Computed values

- Ga4Mg [Imma]: r2SCAN E_form 0.00 eV per atom
- C18H22MgO14 [P-1]: r2SCAN+rVV10 shifted to the HSE06 gap energy at which direct absorption first reaches 1 per micrometre 4.31 eV, computed onset energy in excess of the band gap E_g 0.13 eV, energy at which direct absorption first reaches 10 per micrometre 4.37 eV, coefficient of direct absorption for 589 nm light 0.00 per μm, ideal solar cell efficiency η (thickness L = 0.5 μm, direct absorption) 0.0 %